Computed values

Compound; Space group; System; Method; Remark; Result
intermediate in the aqueous cleavage of the Ge-Ge bond of Ge(OH)-Ge at a corner of a ten-atom cage cut from germanium and capped with H, as on a (111) face (a cluster model of germanium) by OH⁻; -; "3 further explicit waters, etchant at 1 mol/L, direct path with no adduct; at this point: with the bond broken and a new group on the center"; B3LYP-D4/C-PCM; -; Ge-Ge distance (bond to the leaving group) 3.768 Å
single Au atom adsorbed at the B step edge (triangular microfacet) of Mg(0001); -; -; transition-state theory on PBEsol with r²SCAN+rVV10's prefactor; "the same calculation in r2SCAN+rVV10 missed its lab check on barriers; the adatom is metastable, as it's lower once it enters or rearranges the surface"; "rate per path of descending the step by a hop (25 °C) 570000 s⁻¹; rate per path of descending the step by a hop (100 °C) 1.1e+07 s⁻¹; rate per path of descending the step by a hop (250 °C) 3.4e+08 s⁻¹; rate per path of descending the step by a hop (400 °C) 2.2e+09 s⁻¹"
SiC; No. 186; He interstitial at the Si-core 90° basal Shockley partial dislocation, 4H polytype, Burgers vector 1/3⟨1-100⟩, line along ⟨11-20⟩, glide plane (0001), core structure: glide set, with the single-period reconstruction, one defect per 12.3 Å of line; r²SCAN; -; "distance from He to its nearest atom (at the core, charge 0) 2.13 Å; Löwdin charge of He (at the core, charge 0) 0.09 e; distance of its best site from the core's centre (charge 0) 2.5 Å; excess Voronoi volume of its best site in the clean core (charge 0) 2.9 %"
amorphous InGaZnO_x (In/Ga/Zn molar ratio 1/4/1); -; "Zn atom (bonded to 4 O; to 5 O without the defect; 3.86 Å from the defect) at an O vacancy (charge +2; the missing O was bonded to 3 Ga; nearest metals Ga at 2.3 Å, Ga at 2.3 Å, Ga at 2.9 Å, Zn at 3.0 Å and Ga at 3.0 Å)"; r²SCAN; "not checked against measurements; a learned potential made the glass; includes a lasting rearrangement of the glass; without the cell's charged background, about 0.2 eV higher per unit of positive charge; with the core hole its sign may differ"; "initial-state Zn 1s binding-energy shift (relative to its element's mean in the defect-free film) 0.24 eV; initial-state Zn 1s binding-energy shift (relative to the same atom without the defect) 0.28 eV"
HF-induced splitting of Si(OH)2F-OSi(OH)3 (SiO2 model cluster) at its Si–O bond under aqueous conditions; -; no explicit water beyond the model, etchant concentration 1 mol·L⁻¹, associative mechanism; DLPNO-CCSD(T)/CBS//B3LYP-D4 plus ωB97M-V/SMD solvation; this method missed its lab check; "Gibbs energy barrier at 25 °C (largest rise from the reactants or any minimum reached first) 104.7 kJ/mol; log10 of the Eyring rate per bond in s⁻¹ (25 °C, 1 mol/L of etchant) -5.6"
MgAl2O4 spinel; Fd-3m; Ba on Al's site; HSE; "a lower state may be missing; not checked against measurements"; "zero phonon line (electron capture at charge 0) 5.59 eV; relaxation energy (electron capture at charge 0) 1.13 eV; mean phonon energy (electron capture at charge 0) 73 meV; lower bound on the Huang Rhys factor (electron capture at charge 0) 15.5; classical barrier to nonradiative capture (electron capture at charge 0) 4.41 eV; emission peak if radiative (electron capture at charge 0) 4.46 eV"
Si; No. 227; beryllium replacing silicon at the Shockley partial of 30° character, Burgers vector 1/6⟨112⟩, line along ⟨110⟩, glide plane (111), core structure: glide set, with its core atoms paired along the line, one defect per 15.4 Å of line; HSE06 on r²SCAN geometries; not checked against measurements; "most stable charge state (at the core, Fermi level at mid-gap) -1 e; most stable charge state (in the bulk, Fermi level at mid-gap) -2 e; transition level above the bulk valence band (0/-1, at the core) 0.42 eV; transition level above the bulk valence band (-1/-2, at the core) 0.79 eV; transition level above the bulk valence band (0/-1, in the bulk) 0.12 eV; transition level above the bulk valence band (-1/-2, in the bulk) 0.40 eV"
cleavage of the Ge–Si bond by aqueous NH2O⁻ in the Ge(OH)3-SiH3 cluster model of SiGe; -; microsolvated by 3 extra waters, 1 mol/L etchant, associative route; ωB97M-V/SMD//B3LYP-D4; this method missed its lab check; "Gibbs energy of the reactant complex relative to the separated reactants (25 °C) -12.6 kJ/mol; Gibbs energy of the first transition state relative to the separated reactants (Ge-O forms, 25 °C) -2.7 kJ/mol; Gibbs energy of the first intermediate relative to the separated reactants (adduct, 25 °C) -4.9 kJ/mol; Gibbs energy of the second transition state relative to the separated reactants (Ge-Si breaks, 25 °C) 86.8 kJ/mol; Gibbs energy of the second intermediate relative to the separated reactants (with the bond broken and a new group on the center, 25 °C) 75.8 kJ/mol; Gibbs energy of the third transition state relative to the separated reactants (H transfer, 25 °C) 79.4 kJ/mol"
tellurium-doped 4H-SiC (P6_3mc) with [Te_C] = 7.6×10²⁰ cm⁻³ (1.56% of that sublattice); -; periodic array of neutral dopants, site beside 4 Si (hexagonal), at the undoped r2SCAN lattice, lowest competing form, site symmetry 3m; r²SCAN; not checked against measurements; "energy relative to the preferred form with site symmetry m 0.22 eV; mean nearest-neighbor distance of Te 2.373 Å; shortest nearest-neighbor distance of Te 2.358 Å; longest nearest-neighbor distance of Te 2.378 Å; displacement of Te from the lattice site 0.05 Å"
α-cristobalite SiO2(101) surface with 4.9 single silanol groups/nm²; -; "reaction O-Sn(NMe2)(OH)2* + H2O → O-Sn(OH)3* + HNMe2 (co-reactant's ligand exchange; following O-H* + Sn(NMe2)4 → O-Sn(NMe2)3* + HNMe2 and then O-Sn(NMe2)3* + H2O → O-Sn(NMe2)2(OH)* + HNMe2 and then O-Sn(NMe2)2(OH)* + H2O → O-Sn(NMe2)(OH)2* + HNMe2; the grafted Sn is bonded to one O of the surface), computational cell spanning 1.63 nm^2"; HSE06-D3(BJ)//r²SCAN+rVV10; r2SCAN+rVV10 missed its lab check on barriers; "activation barrier (from the adsorbed state) 0.26 eV; transition-state energy (relative to the separated reactants) -0.35 eV; reverse barrier (from the adsorbed products) 0.88 eV; overall barrier (largest rise from any state to a later one, desorption included) 1.21 eV"
bond-breaking step that turns adsorbed AlHCl into adsorbed AlCl plus hydrogen adatom on Al/Ru-terminated RuAl(110); -; -; r²SCAN+rVV10//rev-vdW-DF2; "this method puts whole depositions too far uphill; the slab's lower magnetic state isn't used"; reaction energy (each species adsorbed separately) 0.06 eV
bulk Al2O3 crystal; R-3c; etch reaction 1/2 Al2O3(s) + 3 CH3SH(g) → Al(SCH3)3(g) + 1.5 H2O(g); ωB97M-V//r²SCAN+rVV10; only r2SCAN+rVV10 has a lab check's verdict; overall reaction energy per atom removed 3.27 eV
monoclinic ZrO2; P21/c; Al on Zr's site next to La on Zr's site, charge -2, atom: Al with 6 O at 1.84 to 2.11 Å, part of the defect; r²SCAN; -; Bader charge of Al (ground state) 2.52 e
F at an O vacancy near the interface of SiO2 with the polar faces of 4H-SiC; -; in a-SiO2 3.1 Å from interface 1, the Si-face 4H-SiC(0001)/a-SiO2 interface; HISS; "one site in one model; the same calculation in HSE06 missed its lab check"; "transition level above valence band of 4H-SiC (+1/0) 2.99 eV; transition level above valence band of 4H-SiC (0/-1) 3.54 eV"
HfO2; Pca21; C on O's site, on the O site with 4 Hf neighbours at a mean 2.18 Å, net spin 0 μB at charge +6 and 1 μB at charge +5, in a metastable form at charge +6; DD-r²SCAN; "it has rearranged away from the named sites; one charge is never the lowest (negative U); an unsure charge correction; a lower structure may be missing"; "transition level above valence band (+6/+5) 2.25 eV; transition level below conduction band (+6/+5) 4.63 eV"
bare Ta(110); -; "surface Ta atom (bonded to 10 Ta, and to F of the adsorbate; 0.1 Å above the adsorbate-free surface's top heavy atom; one of 4 alike) beside reacted XeF2 (split into Xe (with no bond to the surface) and 2 × F (on Ta)), coverage 0.81 per nm²"; r²SCAN on r²SCAN+rVV10 geometries; other products may be lower; "Bader charge of Ta (ground state) 0.07 e; Bader charge of Ta (with the core hole, counting its charge) -0.58 e; range of the initial-state Ta 4f7/2 shifts over the like atoms (highest less lowest) 0.17 eV"